Simulation summary

Within DFT-r2SCAN, In2Zn4Sr3 (C2/m, No. 12) is found to have a theoretical energy band gap of 0.00 eV.

Within DFT-r2SCAN, Ga2Ag5Ca (Immm, No. 71) is found to have an ε″ (interband, 3 eV) of 4.9 and an ε″ (interband, 5 eV) of 5.3.

Within r2SCAN+rVV10, Au2PdF6 (P-1, No. 2) is found to have a modulus of elasticity in shear of 16.6 GPa, an E-modulus of 45.0 GPa, a Poisson's ratio of 0.35, a mass per unit volume of 8.12 g cm⁻³, a hydrostatic bulk modulus of 41.4 GPa and an AU of 5.2.

Within DFT-r2SCAN, Cr2MnTl3S6 (C2/m, No. 12) is found to have a mean Bader atomic volume of thallium of 26.4 Å^3, a mean Bader atomic volume of manganese of 10.3 Å^3, a mean Bader atomic volume of chromium of 10.0 Å^3 and a mean Bader atomic volume of sulfur of 23.4 Å^3.

Within DFT-r2SCAN, Ga2CoSc8 (C2/m, No. 12) is found to have a formation energy from the elements of -0.30 eV per atom.

Within DFT-r2SCAN, IrY6Si2 (P-62m, No. 189) is found to have a reflectance (λ = 450 nm) of 42 %, a reflectance (λ = 550 nm) of 39 %, a reflectance (λ = 633 nm) of 40 % and a reflectance (λ = 650 nm) of 41 %.

Within r2SCAN+rVV10, Pb6MoO12B2 (Cmcm, No. 63) is found to have an electron effective mass along the c axis of 0.65 m0, an electron mass parallel to the b-axis of 0.98 m0 and a me*[100] of 1.1 m0.

Co2YGeP (I4mm, No. 107) was studied in DFT-r2SCAN, where its unscreened Drude ħω_p equals 4.51 eV, its lowest of the three principal unscreened plasma energies equals 3.89 eV, its energy of the lowest-lying plasmon equals 18.55 eV, its percentage of solar radiation absorbed by an opaque slab equals 50 %, its fraction of daylight transmitted by a 10-nm-thick film equals 37 % and its width of the hyperbolic frequency range equals 0.00 eV.

PdTlSe (C2/m, No. 12) was studied in r2SCAN+rVV10, where its mean atomic volume equals 24.0 Å³ per atom.

Within r2SCAN+rVV10, NaK2OI (P4/mmm, No. 123) is found to have an electric field gradient Vzz at K of -6.72 ×10²¹ V/m², a potassium electric field gradient (EFG) asymmetry parameter of 0.16, a K NQCC (absolute value) of 9.80 MHz, a K NQR frequency ν_NQR (highest line) of 4.92 MHz, an electric field gradient Vzz at Na of -4.96 ×10²¹ V/m² and a sodium electric field gradient (EFG) asymmetry parameter of 0.00.

La6CO2N3 (C2/m) was studied in DFT-r2SCAN, where its volume-normalised absorption cross-section of a small spherical particle in water over 400–700 nm equals 11 μm²/μm³ and its volume-normalised absorption cross-section of a small spherical particle in water over 700–1350 nm equals 15 μm²/μm³.

Within r2SCAN+rVV10, Rb3CuBr5 (Ibam) is found to have a minimum copper–bromine bond distance d_min of 2.37 Å and a minimum rubidium–bromine bond distance d_min of 3.32 Å.

HfCs3F8 (I-42m, No. 121) was studied in DFT-r2SCAN, where its minimum hafnium–fluorine bond distance d_min equals 2.07 Å and its minimum cesium–fluorine bond distance d_min equals 2.93 Å.

Within DFT-HSE06, SrMg2TcN4 (Pmn21) is found to have a theoretical energy band gap of 1.38 eV.

Within DFT-r2SCAN, Ba2Pd6SnAs (R-3m) is found to have a real permittivity ε′ at 633 nm of 1.5 and an imaginary part of the relative permittivity at 633 nm of 15.

LaNiAu2 (Cmcm) was studied in DFT-r2SCAN, where its Ni NQCC (absolute value) equals 20.5 MHz and its Ni NQR frequency ν_NQR (highest line) equals 10.3 MHz.

BaMgAg (P-62m) was studied in DFT-r2SCAN, where its minimum magnesium–silver bond distance d_min equals 2.95 Å and its minimum barium–silver bond distance d_min equals 3.41 Å.

TiMn2Sb (Fm-3m, No. 225) was studied in DFT-r2SCAN, where its real permittivity ε′ at 633 nm equals 5.8 and its imaginary part of the relative permittivity at 633 nm equals 27.

Pd3NiTiZr2As4 (Pm, No. 6) was studied in DFT-r2SCAN, where its mean Bader atomic volume of zirconium equals 13.9 Å^3, its mean Bader atomic volume of titanium equals 10.8 Å^3, its mean Bader atomic volume of nickel equals 12.9 Å^3, its mean Bader atomic volume of palladium equals 18.1 Å^3 and its mean Bader atomic volume of arsenic equals 21.0 Å^3.

Al5Ag2Y (Immm, No. 71) was studied in DFT-r2SCAN, where its theoretical energy band gap equals 0.00 eV.

Pu3CuLi4Se8 (C2/m, No. 12) was studied in DFT-r2SCAN, where its Cu 3d PDOS at EF (states/eV/Cu atom) equals 0.018, its Pu 6d PDOS at EF (states/eV/Pu atom) equals 0.040, its Pu 5f PDOS at EF (states/eV/Pu atom) equals 2.31 and its Se 4p PDOS at EF (states/eV/Se atom) equals 0.038.

Sc2Au2In (P4/mbm) was studied in DFT-r2SCAN, where its n(In 5p) per atom summed over filled states equals 2.6 and its centre of gravity of the occupied In 5p states with respect to the Fermi energy equals -2.70 eV.

V2ZrK2O8 (P-3, No. 147) was studied in r2SCAN shifted to the HSE06 gap, where its refractive index in the long-wavelength limit equals 1.81, its high-frequency dielectric constant ε∞ equals 3.27, its optical constant n at 589 nm equals 1.85, its double refraction at long wavelengths equals 0.030, its birefringence Δn at 589 nm equals 0.032 and its V-number equals 26.

KN3H8 (C2221, No. 20) was studied in r2SCAN+rVV10, where its bandgap pressure coefficient αP equals 215 meV/GPa, its theoretical band-gap deformation potential dE_g/d ln V equals -3.68 eV, its theoretical change in the smallest direct energy gap per unit volumetric strain equals -3.63 eV and its hydrostatic bulk modulus equals 17.1 GPa.

Within r2SCAN+rVV10, Bi2In3Mg (I41/amd, No. 141) is found to have a mean atomic volume of 28.1 Å³ per atom.

C7H10NO5P (P-1, No. 2) was studied in r2SCAN+rVV10, where its n(C 2p) per atom summed over filled states equals 2.7, its carbon 2p band centre (filled states only, valence band top at zero) equals -4.38 eV, its n(H 1s) per atom summed over filled states equals 0.6, its hydrogen 1s band centre (filled states only, valence band top at zero) equals -5.77 eV, its n(P 3p) per atom summed over filled states equals 1.5 and its phosphorus 3p band centre (filled states only, valence band top at zero) equals -5.28 eV.

Al2Cu2Sr3 (Pbcm, No. 57) was studied in DFT-r2SCAN, where its saturation magnetisation μ_0M_s equals 0.017 T and its spin polarisation P(EF) equals 8 %.

SbAs3 (R3m, No. 160) was studied in r2SCAN+rVV10, where its formation energy from the elements equals 0.02 eV per atom.

Within r2SCAN+rVV10 shifted to the HSE06 gap, C2H7N4NaO2 (Pnma, No. 62) is found to have a photon energy hν at the 1 per micron onset of direct absorption of 6.36 eV, a theoretical energy difference ΔE (absorption onset minus band gap) of 0.00 eV, a photon energy hν at the 10 per micron onset of direct absorption of 6.43 eV, an absorption coefficient at 589 nm from direct transitions of 0.00 per μm and an ideal PCE at 0.5 μm absorber thickness (direct transitions only) of 0.0 %.

Within r2SCAN+rVV10, Sr(O2)Br2 (C2/m) is found to have a formation energy relative to the convex hull of 49 meV per atom, a cohesive energy Ec of 3.55 eV per atom and a mass per unit volume of 3.10 g cm⁻³.

strontium magnesium disilicate (Sr2MgSi2O7) (P21/c, No. 14) was studied in DFT-r2SCAN, where its electric field gradient Vzz at Mg equals -1.99 ×10²¹ V/m², its magnesium electric field gradient (EFG) asymmetry parameter equals 0.39, its Mg NQCC (absolute value) equals 9.56 MHz and its Mg NQR frequency ν_NQR (highest line) equals 2.79 MHz.

copper(I) sulfide (Cu2S) (R-3m, No. 166) was studied in r2SCAN shifted to the HSE06 gap, where its ordinary-ray index of refraction at a wavelength of 589 nm equals 3.27 and its c-axis refractive index at 589 nm equals 3.79.